DFT results

Compound, Space group, Functional, Remark, First peak of the O K edge with a whole hole [eV], First inflection of the O K edge with a whole hole [eV], Tallest peak of the O K edge with a whole hole [eV]
Ba2Ti2Fe2As4O, No. 139, "r2SCAN, with a whole hole", may be 1 to 2 eV off in a magnet with no gap, 531.7, 531.1, 531.7